Formula & Space group & System & Functional & Vacuum work function [eV] \\
\hline
AuPtSn$_{2}$(11$\bar{2}$0) surface & P$\bar{3}$m1, #164 & 8.6 Å film & DFT (r2SCAN) & 4.63 \\
BiMn & - & film with its surfaces parallel to the (10$\bar{1}$0) planes, about 11 Å thick, with As for the outermost Bi & WC & 4.60 \\
HfMoP(10$\bar{1}$0) surface & P$\bar{6}$2m, #189 & 6.0 Å film & DFT-PBE & 4.00 \\
CoFe$_{2}$Pd(110) surface & P4/mmm, #123 & 3.9 Å film & DFT-PBE & 4.60 \\